DFT results

ωB97M-V with measured sublimation enthalpies gives the reaction MoO2(acac)2(g) + 11 H2O2(g) → Mo(s) + 10 CO(g) + 18 H2O(g) (acac: acetylacetonate) (remark: this method missed its lab check) a reaction enthalpy at 298 K of -28.28 eV.
RPBE on r²SCAN+rVV10 geometries gives single Sn atom on freestanding 1T-SnS2 monolayer with two S vacancies at nearest sites on opposite faces (remark: not checked against measurements) a barrier to pass through the sheet from its deepest site of 1.54 eV.
scalar-relativistic r²SCAN predicts that an isolated pair of neutral Be and Kr atoms (lowest electronic state found, positive if the Kr end is positive) has a dipole moment (0.8 Å apart) of 4.17 D, a dipole moment (0.9 Å apart) of 5.23 D, a dipole moment (1 Å apart) of 5.75 D, a dipole moment (1.1 Å apart) of 6.02 D, a dipole moment (1.2 Å apart) of 6.20 D and a dipole moment (1.3 Å apart) of 6.32 D.
HSE06 on r²SCAN+rVV10 geometries predicts that an unsupported 4-cation-layer ZrO2 (112) slab cleaved from the tetragonal P42/nmc phase (bare slab, Miller indices for a 3.6 × 3.6 × 5.2 Å cell) (remark: not checked against measurements; the film left that phase as it relaxed, and what it became depends on the search; the k-mesh can miss a band edge) has an ionisation energy (mean of both faces) of 6.43 eV, an electron affinity (mean of both faces) of 1.60 eV and a calculated band gap (counting any surface states) of 4.83 eV.
ωB97M(2)//PBE0-D3(BJ) predicts that the gas-phase reaction PH3 + H2O → PH2(OH) + H2 (remark: not checked against measurements) has a reaction enthalpy at 298 K of 32.1 kJ/mol.
r²SCAN+rVV10 gives the reaction HfI3* + Cl* → Hf vacancy + HfClI3(g) at a top Hf atom (originally bonded to 4 O and 3 Cl) on chlorinated m-HfO2(-111), Cl areal density 9.2 × 10¹⁴ cm⁻² (surface area of 1.31 nm² per cell) (remark: not checked against measurements; includes the strain of a crowded layer; may include a rearrangement of the surface) a desorption energy of the etch product of 1.50 eV.
PBEsol ΔSCF on r²SCAN+rVV10 geometries gives an N atom (in C10H23MoN3; bonded to C and Mo; accepting an H bond from O; one of 2 alike) of the adsorbed product of the step O-Mo(NtBu)2(NMe2)* + O → O-Mo(NtBu)2(NMeCH2)* + OH (earlier: Mo(NtBu)2(NMe2)2 binds at O-H and loses NMe2 as HNMe2) on α-cristobalite SiO2(101) with 4.9 single silanols per nm² (coverage 0.61 per nm²) (remark: its lab check passed, but had no case like this; the product may have lower forms) a core-level N 1s binding energy (from the vacuum level of the adsorbate-free surface, calibrated to one measured line) of 402.89 eV.
hybrid DFT (HSE06) predicts that LuAuIn (P-62m, No. 189) (r2SCAN-relaxed structure) has a product ρλ of resistivity and mean free path (constant mean free path, along a) of 67.4 ×10⁻¹⁶ Ω m², a product ρλ of resistivity and mean free path (constant mean free path, along c) of 10.7 ×10⁻¹⁶ Ω m² and a product ρλ of resistivity and mean free path (constant mean free path, from the conductivity's mean over directions) of 24.4 ×10⁻¹⁶ Ω m².
PBEsol ΔSCF on r²SCAN+rVV10 geometries gives an O atom (bonded to C, and to Si of the surface) of intact adsorbed CF3COOH on adsorbate-free (111) surface of CoSi2 with Si/Co/Si as its top three atomic layers (surface coverage 0.91 nm⁻²) (remark: its lab check passed, but had no case like this; at best metastable, as a reacted form is lower) a core-level O 1s binding energy (from the Fermi level, calibrated to one measured line) of 531.97 eV.
r²SCAN+rVV10 predicts that Pca2₁ HfO2 with 3.12% Ba on cation sites, compensated by vacancies on 1.56% of O sites (film orientation (001), biaxial strain +2%, alloy model: one Hf31BaO63 SQS, domain state: single, tensor axes: 1 = long axis, 3 = P direction from the fluorite reference) has a clamped-ion piezoelectric constant e33 of 0.54 C/m², an internal-strain part of the piezoelectric constant e33 of -2.63 C/m² and a clamped-ion elastic constant C33 of 421 GPa.
r²SCAN+rVV10 predicts that SiH4 adsorbed on hydroxylated anatase TiO2(001), with 4.7 terminal OH per nm² (coverage 0.78 per nm², intact) (remark: the real surface's reconstruction is left out) has a deformation energy of the surface of 0.00 eV, a deformation energy of the adsorbate of 0.00 eV, an interaction energy of the deformed adsorbate and surface of -0.26 eV, a nonlocal dispersion term of the adsorption energy of -0.15 eV, a zero-point energy change on adsorption of 0.04 eV and a highest harmonic wavenumber of the adsorbate of 2252 cm-1.
DD-PBE0 on HSE06 geometries predicts that Mg on the Si site in 4H-SiC (P63mc, No. 186) (4H polytype, charge +1, spin 3/2, on the quasi-cubic site of Si, about C3v symmetry, nucleus: Si with 4 C at 1.86 to 1.90 Å, 1.86 Å from the atom with the most spin, mean of 6 alike) (remark: the isotropic part lacks core polarization) has an isotropic ²⁹Si hyperfine coupling a of 7.25 MHz and an axial ²⁹Si hyperfine coupling b (A∥ = a + 2b) of -0.34 MHz.
HISS predicts that an O vacancy near the interface of amorphous SiO2 on amorphous InGaZnO4 (model 2) (1.8 Å into the amorphous SiO2 from interface 2, at a site bonded to 1 In + 1 Si) (remark: one site in one model; not converged with the cell's size; the same calculation in HSE06 missed its lab check) has a transition level above valence band of amorphous InGaZnO4 (+2/0) of 3.42 eV.
r²SCAN+rVV10 predicts that perovskite-structured CaHfO3 ((110)-oriented film under -2% biaxial strain, Pnma phase) (remark: not checked against measurements) has a strain energy relative to the stress-free cell of 24.4 meV per formula unit and a mean in-plane stress (positive if tensile) of -4.2 GPa.
DFT (LDA) gives AlN in the wurtzite structure ((0001) film, ε_xx = ε_yy = +2%) (remark: the same calculation in r2SCAN+rVV10 missed its lab check) an electromechanical coupling kt² of 13.6 %.
DFT (r2SCAN) gives a stack of amorphous Al2O3 between TiN(001) electrodes with 5.2 extra O atoms/nm² (interface index 2) (remark: one small model of the interface) an areal density of N-Al bonds from electrode to oxide of 1.7 per nm², a mean length of N-Al bonds from electrode to oxide of 2.11 Å, an areal density of Ti-O bonds from electrode to oxide of 11.2 per nm² and a mean length of Ti-O bonds from electrode to oxide of 1.82 Å.
LDA + Landauer transport predicts that the bcc Mo(110) / about 7 Å of melt-quenched MoO2 / fcc Cu(111) junction (the lowest in energy of 3 small samples, listed from the bottom up, matched at 11:14 surface cells, strained by up to 1.7%, each crystal's close-packed rows turned from the last one's by 4°) (remark: the same calculation in r2SCAN missed its lab check on sharp joins of pure metals; a learned potential made the glass; the film has reacted with the leads; its magnetic state is unsure) has a specific resistance of 4.63 fΩ m², a mean electron reflection probability (incident from the lower Mo) of 85.0 %, a mean electron reflection probability (incident from the upper Cu) of 83.7 % and a Landauer conductance per area of 0.1821 ×10¹⁵ S/m².
DFT (PBEsol) gives 1 ML pseudomorphic Mo/Ru(0001) (remark: the added element's arrangement is assumed) a work function of 5.09 eV.
a collision-limit estimate on ωB97M-V//PBE0-D3(BJ) gives the gas-phase reaction AlH3(NH3) → AlH3 + NH3 (remark: not checked against measurements) a log10 of an upper bound on the high-pressure rate constant in s⁻¹ (200 °C) of 4.4, a log10 of an upper bound on the high-pressure rate constant in s⁻¹ (300 °C) of 6.5 and a log10 of an upper bound on the high-pressure rate constant in s⁻¹ (400 °C) of 8.0.
DFT (r2SCAN) predicts that the H-C pair (H(i)–C(O)) in bixbyite In2O3 (Ia-3, No. 206) (charge +1, C1 symmetry, local vibrational mode: the highest of 6, mainly a stretch of C-H) has a harmonic wavenumber of 2849 cm-1, a harmonic wavenumber (D in place of the defect's H) of 2085 cm-1 and a harmonic wavenumber (¹³C in place of ¹²C at the defect's C) of 2841 cm-1.
DD-RSH-CAM predicts that the Mg interstitial in α-SnO (remark: a lower state may be missing; a further charge may be stable; this method missed its lab check) has a lowest stable charge of 0.00 e.
LC-ωPBE-D3(BJ)/SMD//B3LYP-D4 with no outer waters predicts that the aqueous equilibrium [Ru(H2O)6]³⁺ + CN⁻ ⇌ [Ru(CN)(H2O)5]²⁺ + H2O (ligand, in any protonation state: cyanide) (remark: the same calculation in ωB97M-V/SMD missed its lab check; the method's mean absolute error on like measurements is 8.8 log units) has a log10 of the binding constant at 25 °C of 29.1.
r²SCAN ΔSCF predicts that the nearest metal to an H on metal at an O vacancy holding one H (charge +1) in amorphous phase of In-Ga-Zn-O with 4:2:3 cation stoichiometry (remark: not checked against measurements; a learned potential made the glass) has a scatter (1σ) of the core-level In 3d binding-energy shift (over 7 sites where that is In) of 0.33 eV.
RPBE at r²SCAN's lattice predicts that the vacancy-C pair (v(N)–C(N)) in beta-Si3N4 (charge +2, C1 but nearly Cs symmetry, local vibrational mode: the only one, mainly a stretch of Si-C) (remark: the structure may be metastable in r2SCAN) has a harmonic wavenumber of 1191 cm-1.
PBE0-D3(BJ) predicts that the gas-phase reaction SeCl(OEt) → SeCl + OEt (remark: not checked against measurements) has a bond dissociation enthalpy at 298 K of 217.2 kJ/mol and a reaction entropy at 298 K and 1 bar of 165 J/(mol K).
PBEsol + Landauer transport gives F at the grain boundary of a Σ5 (001) twist bicrystal of fcc Rh (replacing Rh, 2.77 solute atoms per nm²) (remark: the same calculation in r2SCAN missed its lab check on pure metals' clean boundaries; the solute changed the boundary's structure; may not be converged) a specific resistance added to the clean boundary's of 0.094 fΩ m², a specific resistance of 0.515 fΩ m², a mean electron reflection probability of 54.9 % and a Landauer conductance per area of 1.066 ×10¹⁵ S/m².
rev-vdW-DF2 in Quantum ESPRESSO on VASP's geometries gives a bilayer of α-In2Se3 (fourfold side up) on α-In2Se3 (fourfold side down) in AbBcA BcAaB stacking (stacking sequence read from the bottom up, capital letters denote anions) (remark: not checked against measurements) an electrostatic potential step (vacuum above minus below) of 0.3 mV.
r²SCAN+rVV10 gives the band of the Ge-H stretch of GeH bonded to three Ge (one mode per cell) at the reacting site before the step I* + H* → HI(g) (at facing atoms of two dimer rows (Ge-I and Ge-H)) on otherwise pristine 2×1-reconstructed germanium (001) surface (in-plane cell area of 2.6 nm²) (remark: not checked against measurements; this method's intensities are noisy on Si and Ge, and weak ones by twofold or more) an infrared intensity (per cell, field normal to the surface) of 16 km/mol.
HSE06-D3(BJ)//r²SCAN+rVV10 gives the reaction Al* + F* + C2H6(g) → Al(C2H5)* + HF(g) at a top Al atom (originally bonded to 5 F) on fivefold-coordinated site on the α-AlF3 (01-12) surface (surface area of 1.92 nm² per cell) (remark: not checked against measurements; a state may be metastable) a reaction energy of the ligand's uptake of 2.54 eV.
rev-vdW-DF2 gives the surface dissociation step CH3CH(CH3)NC(CH2)NCH(CH3)CH3* + * → CH3CH(CH3)NC(CH2)NC(CH3)CH3* + H* on Ni/Si-terminated NiSi(111) (remark: the barrier may be too low, as DFT didn't follow the whole path) a C-H distance in the transition state (breaking bond) of 1.86 Å, a magnitude of the transition state's imaginary frequency (rigid slab) of 217 cm-1, a net Bader charge on the adsorbate in the transition state of -1.93 e and a zero-point correction to the forward barrier of -0.19 eV.
DFT (r2SCAN) predicts that an O atom (bonded to 2 In and 1 Zn; 3.80 Å from the defect) at an O vacancy (charge +2; the missing O was bonded to 2 In and 2 Zn; nearest metals Zn at 2.3 Å, In at 2.4 Å, Zn at 2.5 Å, In at 2.6 Å and Zn at 3.0 Å) in amorphous In-Ga-Zn oxide (In:Ga:Zn = 5:1:6) (remark: such values missed their lab check; a learned potential made the glass) has a quadrupole coupling C_Q of ¹⁷O of -2.68 MHz and a field-gradient asymmetry η of 0.80.
DFT (PBEsol) predicts that the Pt adatom on Al/Pt-terminated fluorite PtAl2(110) (unreconstructed surface) (remark: not checked against measurements; this ideal face wouldn't be stable in equilibrium) has an effective formation energy (against the bulk, stoichiometric crystal at 300 °C) of 0.06 eV.